r2SCAN+D3(BJ) predicts that HgCdSn2Se4 (space group Pm, no. 6) (remark: doubtful: two programs disagree under rev-vdW-DF2) has a volume of 30.1 Å3/atom.
PET-OMAD-S (machine-learned potential) predicts that W3Si5Ge (space group C2, no. 5) has a bulk modulus of 211 GPa.
MS0 gives Ge substituting for C in Mo3Al2C (space group P4132) (1 in 4) a density of states within about 0.4 eV of the Fermi energy of 0.583 states/eV per atom.
HISS gives Ti_In (site 1 of 3) in In7Te10 (space group R32, no. 155) (1 in 14) (remark: doubtful: the run may have ended in a false, metastable or unconverged electronic or spin state) a calculated largest gap near E_F of 1.685 eV, a total magnetic moment per cell of 1 Bohr magnetons and a maximum atom-resolved spin moment of 1.651 Bohr magnetons.
DFT (r2SCAN) gives Pb4SnSe5 (space group Immm) an a of 4.346 Å, a lattice parameter b of 6.151 Å, a lattice constant c of 21.75 Å, a crystallographic density D_x of 7.669 g/cm³, an average nearest-neighbor distance ⟨d_NN⟩ of 3.059 Å and a minimum interatomic distance of 3.026 Å.
SevenNet-0 (machine-learned potential) predicts that MgHg2Zn3Te6 (space group Cm) has a Hill shear modulus of 11.32 GPa, an isotropic Young's modulus in the Voigt–Reuss–Hill (VRH) scheme of 30.88 GPa and a Hill-averaged Poisson ratio of 0.364.
MS-PBEl predicts that a (010)-oriented Zr2Hf5N2 surface (space group C2/m, no. 12) (8.8 Å film) (remark: doubtful: it includes the strain energy of another functional's geometry) has a surface energy σ of 1.62 J/m^2.
DFT-LDA predicts that neutral Al_i in AlCuCa (space group I4/mmm, no. 139) (30-atom cell) has a density of states within about 0.4 eV of the Fermi energy of 0.391 states/eV per atom.